* MnIr2Al4 in R-3m: SevenNet-0 (machine-learned potential) elastic constant C44 38.88 GPa, Poisson's ratio (Hill average) 0.377, longitudinal speed of sound in a polycrystal 5.169 km/s, transverse speed of sound in a polycrystal 2.299 km/s, elastic Debye temperature 312.1 K
* Al1 Cl2 Ge8 H19 N2 in #4: LDA formation energy -0.22 eV/atom